DFT results

4H-SiC (space group P63mc), Ga on C's site, 4H polytype, hexagonal (h) C site, charge +1, 2 unpaired electrons, no free-carrier scattering, 1e20 defects/cm³ / PBEsol (partly with r2SCAN force constants) + T-matrix and Boltzmann transport (remark: the same calculation in r2SCAN missed its lab check on dopants that give free carriers; the defect's scattering is probably a little low; leaves out scattering by the defect's spin or reorientation; from a small supercell, whose images affect the defect strongly; sensitive to a small gap between the defect's levels) / avg. phonon-defect relaxation rate 1/τ_def (f = 2 THz) 2.2 ns⁻¹ / avg. phonon-defect relaxation rate 1/τ_def (f = 3 THz) 27 ns⁻¹ / avg. phonon-defect relaxation rate 1/τ_def (f = 4 THz) 520 ns⁻¹ / avg. phonon-defect relaxation rate 1/τ_def (f = 6 THz) 220 ns⁻¹ / avg. phonon-defect relaxation rate 1/τ_def (f = 8 THz) 200 ns⁻¹ / avg. phonon-defect relaxation rate 1/τ_def (f = 12 THz) 150 ns⁻¹
α-Ga2O3, H_O defect, N_defect = 1e20 cm^-3, charge state +1, free-carrier scattering omitted / HSE06 (partly with r2SCAN force constants) + T-matrix and Boltzmann transport (remark: the same calculation in r2SCAN missed its lab check on dopants that give free carriers; the defect's scattering is probably a little low) / avg. phonon-defect relaxation rate 1/τ_def (f = 1.5 THz) 0.88 ns⁻¹ / avg. phonon-defect relaxation rate 1/τ_def (f = 2 THz) 3.3 ns⁻¹ / avg. phonon-defect relaxation rate 1/τ_def (f = 3 THz) 39 ns⁻¹ / avg. phonon-defect relaxation rate 1/τ_def (f = 4 THz) 47 ns⁻¹ / avg. phonon-defect relaxation rate 1/τ_def (f = 6 THz) 44 ns⁻¹ / avg. phonon-defect relaxation rate 1/τ_def (f = 8 THz) 60 ns⁻¹
MgO (space group Fm-3m), Co_Mg defect, neutral defect with 3 unpaired electrons, concentration 1 × 10²⁰ cm⁻³ / r2SCAN + T-matrix and Boltzmann transport (remark: this method missed its lab check; leaves out scattering by the defect's spin or reorientation) / avg. phonon-defect relaxation rate 1/τ_def (f = 2 THz) 0.23 ns⁻¹ / avg. phonon-defect relaxation rate 1/τ_def (f = 3 THz) 1.6 ns⁻¹ / avg. phonon-defect relaxation rate 1/τ_def (f = 4 THz) 8.6 ns⁻¹ / avg. phonon-defect relaxation rate 1/τ_def (f = 6 THz) 160 ns⁻¹ / avg. phonon-defect relaxation rate 1/τ_def (f = 8 THz) 41 ns⁻¹ / avg. phonon-defect relaxation rate 1/τ_def (f = 12 THz) 30 ns⁻¹
C (space group Fd-3m), interstitial N, charge -1, no free-carrier scattering, 1e20 defects/cm³ / HSE06 (partly with r2SCAN force constants) + T-matrix and Boltzmann transport (remark: the same calculation in r2SCAN missed its lab check on dopants that give free carriers; from a small supercell, whose images affect the defect strongly) / avg. phonon-defect relaxation rate 1/τ_def (f = 4 THz) 0.15 ns⁻¹ / avg. phonon-defect relaxation rate 1/τ_def (f = 6 THz) 0.93 ns⁻¹ / avg. phonon-defect relaxation rate 1/τ_def (f = 8 THz) 4.6 ns⁻¹ / avg. phonon-defect relaxation rate 1/τ_def (f = 12 THz) 81 ns⁻¹ / avg. phonon-defect relaxation rate 1/τ_def (f = 16 THz) 100 ns⁻¹ / avg. phonon-defect relaxation rate 1/τ_def (f = 24 THz) 89 ns⁻¹
ZB InP, Ti_In defect, N_defect = 1e20 cm^-3, charge state +1, free-carrier scattering omitted / HSE06 (partly with r2SCAN force constants) + T-matrix and Boltzmann transport (remark: the same calculation in r2SCAN missed its lab check on dopants that give free carriers; the defect's scattering is probably a little low) / avg. phonon-defect relaxation rate 1/τ_def (f = 0.5 THz) 0.055 ns⁻¹ / avg. phonon-defect relaxation rate 1/τ_def (f = 1 THz) 1.2 ns⁻¹ / avg. phonon-defect relaxation rate 1/τ_def (f = 1.5 THz) 9.5 ns⁻¹ / avg. phonon-defect relaxation rate 1/τ_def (f = 2 THz) 32 ns⁻¹ / avg. phonon-defect relaxation rate 1/τ_def (f = 3 THz) 84 ns⁻¹
ZB GaAs, Al_Ga defect, electrically neutral, 1x10^20 defects/cc / HSE06 (partly with r2SCAN force constants) + T-matrix and Boltzmann transport (remark: the same calculation in r2SCAN missed its lab check) / avg. phonon-defect relaxation rate 1/τ_def (f = 0.5 THz) 0.0040 ns⁻¹ / avg. phonon-defect relaxation rate 1/τ_def (f = 1 THz) 0.072 ns⁻¹ / avg. phonon-defect relaxation rate 1/τ_def (f = 1.5 THz) 0.47 ns⁻¹ / avg. phonon-defect relaxation rate 1/τ_def (f = 2 THz) 3.1 ns⁻¹ / avg. phonon-defect relaxation rate 1/τ_def (f = 3 THz) 27 ns⁻¹ / avg. phonon-defect relaxation rate 1/τ_def (f = 4 THz) 5.6 ns⁻¹
alpha-GaN, Co_Ga defect, q = -1, S = 3/2, without phonon–carrier scattering, n_def = 1×10²⁰ cm⁻³ / r2SCAN + T-matrix and Boltzmann transport (remark: this method missed its lab check on dopants that give free carriers; the defect's scattering is probably a little low; leaves out scattering by the defect's spin or reorientation) / avg. phonon-defect relaxation rate 1/τ_def (f = 1 THz) 0.024 ns⁻¹ / avg. phonon-defect relaxation rate 1/τ_def (f = 1.5 THz) 0.12 ns⁻¹ / avg. phonon-defect relaxation rate 1/τ_def (f = 2 THz) 0.37 ns⁻¹ / avg. phonon-defect relaxation rate 1/τ_def (f = 3 THz) 1.9 ns⁻¹ / avg. phonon-defect relaxation rate 1/τ_def (f = 4 THz) 8.6 ns⁻¹ / avg. phonon-defect relaxation rate 1/τ_def (f = 6 THz) 19 ns⁻¹
B3 AlAs, H_As defect, 1×10²⁰ cm⁻³ neutral defects, hydrogen relaxed off-site into a vacancy–interstitial-like configuration / r2SCAN + T-matrix and Boltzmann transport (remark: this method missed its lab check) / avg. phonon-defect relaxation rate 1/τ_def (f = 0.5 THz) 0.085 ns⁻¹ / avg. phonon-defect relaxation rate 1/τ_def (f = 1 THz) 1.6 ns⁻¹ / avg. phonon-defect relaxation rate 1/τ_def (f = 1.5 THz) 13 ns⁻¹ / avg. phonon-defect relaxation rate 1/τ_def (f = 2 THz) 69 ns⁻¹ / avg. phonon-defect relaxation rate 1/τ_def (f = 3 THz) 76 ns⁻¹ / avg. phonon-defect relaxation rate 1/τ_def (f = 4 THz) 93 ns⁻¹